With LAK on r²SCAN geometries, we obtain for a Ga atom (bonded to 4 O; 3.41 Å from the defect) at an O vacancy holding one H (charge +1; as H on metal; the missing O was bonded to 1 In, 1 Ga and 1 Zn; nearest metals Ga at 2.0 Å, In at 2.1 Å, Zn at 2.7 Å, In at 3.1 Å and Ga at 3.4 Å) in amorphous InGaZnO4 (cooled at 270 K/ps) (remark: such values missed their lab check; a learned potential made the glass) a ⁷¹Ga quadrupolar coupling constant C_Q of -13.2 MHz.